formula	space group	case	theory	E_vac − EF [eV]	experiment
La6SbO12	R-3	(21-34) surface, 2 O termination above La6SbO8	r²SCAN	4.88	-
MnFeSi2	P21	(001) surface, MnSi termination above MnSi	r²SCAN	4.32	-
AgPtTeO6	C2/c	(001) surface, Ag termination above 3 O	r²SCAN	4.92	-
tetragonal Ba2YCu3O6	-	(102) surface, O termination above CuO (out of CuO2) and Ba	r²SCAN	3.94	-
D019 MoRh3	P63/mmc	(10-10) surface, 2 Rh termination above MoRh	r²SCAN	4.83	-
YRu4B4	I41/acd	(110) surface, B termination above Ru	r²SCAN	4.36	-
hcp Al	P63/mmc	(10-11) surface, ending in Al over Al	r²SCAN	4.24	Al (α-Al, fcc, Fm-3m): work function = 4.28 eV
NdNi2In	Pmma	(100) surface, ending in NdNiIn over Ni	r²SCAN	3.37	-
La2Pt4CuSi3	P-4m2	(001) surface, ending in La over Pt	r²SCAN	2.00	-
BaPt3	R-3m	(10-11) surface, Pt termination above Ba	r²SCAN	3.68	-
Cu2As	P4/nmm	(100) surface, a half-occupied layer of Cu2As termination above Cu2As	r²SCAN	4.80	-
LaRh5Si2	Immm	(011) surface, ending in Rh over Si	r²SCAN	4.56	-
V2PdPt3	Pmm2	(001) surface, ending in Pt over V	r²SCAN	5.11	-
La3Ru4Sn13	Pm-3n	(111) surface, ending in 3 Sn over Sn	r²SCAN	4.24	-
Pd3S	Cmcm	(110) surface, ending in Pd over S, Pd and 2 Pd	r²SCAN	4.79	-
FeB4	Pnnm	(010) surface, ending in half a plane of Fe over B	r²SCAN	4.71	-
HoMnSi	Pnma	(101) surface, ending in HoSi over Ho	r²SCAN	3.14	-
Ca2LaCu6	P6/mmm	(10-10) surface, CaCu2 termination above LaCu2	r²SCAN	3.33	-
TaNiGe	Pnma	(100) surface, Ta termination above Ni	r²SCAN	4.18	-
Heusler ScCu2Ga	Fm-3m	(100) surface, ScGa termination above 2 Cu	r²SCAN	3.63	-
ErZnTl	P63/mmc	(11-21) surface, ending in Er over ZnTl	r²SCAN	3.71	-
Zr2NbZn	P4/mmm	(001) surface, a half-occupied layer of Zn termination above Zr	r²SCAN	4.16	-
CoGa4	R-3m	(0001) surface, Ga termination above Ga and Co	r²SCAN	4.79	-
ScAuSi	P-6m2	(0001) surface, ending in Au over Si	r²SCAN	4.48	-